Simulation summary

Q: What does r2SCAN+U give for K2NiF4-type CaNdAlO4 (I4mm)?
A: The density is 5.56 g cm⁻³ and the decomposition energy ΔE_d (compound minus competing phases) is 12 meV atom⁻¹.
In experiments on CaNdAlO4 (K2NiF4 type, I4/mmm), the density is 5.52 g/cm³.

Task: estimate the DFT (r2SCAN) result for AlVO4 (P3121).
Answer: density 2.53 g cm⁻³, decomposition energy ΔE_d (compound minus competing phases) 32 meV atom⁻¹ and cohesive energy 6.10 eV per atom

Q: What does r2SCAN+rVV10 give for Bi4Sb3Te (P-3m1)?
A: The density is 8.21 g cm⁻³, the decomposition energy ΔE_d (compound minus competing phases) is 7 meV atom⁻¹, the cohesive energy is 2.70 eV per atom and the DOS(E_F) is 0.14 per eV per atom.

Q: What does DFT (r2SCAN) give for MgCd2O3 (Cmc21)?
A: The density is 5.66 g cm⁻³, the decomposition energy ΔE_d (compound minus competing phases) is 85 meV atom⁻¹ and the cohesive energy is 3.80 eV per atom.

Task: estimate the r2SCAN+rVV10 result for CaSn4Te5 (Immm).
Answer: density 6.00 g cm⁻³, decomposition energy ΔE_d (compound minus competing phases) 19 meV atom⁻¹ and cohesive energy 3.45 eV per atom

Task: estimate the DFT (r2SCAN) result for SrSn3S4 (R3m).
Answer: density 4.32 g cm⁻³, decomposition energy ΔE_d (compound minus competing phases) 35 meV atom⁻¹ and cohesive energy 3.88 eV per atom

Task: estimate the DFT (r2SCAN) result for B20 RuGe (P213).
Answer: density 10.09 g cm⁻³, decomposition energy ΔE_d (compound minus competing phases) 7 meV atom⁻¹ and cohesive energy 5.35 eV per atom

Q: What does PBE0 give for Dy2Pt2O7 pyrochlore?
A: The density is 10.53 g cm⁻³ and the decomposition energy ΔE_d (compound minus competing phases) is -150 meV atom⁻¹.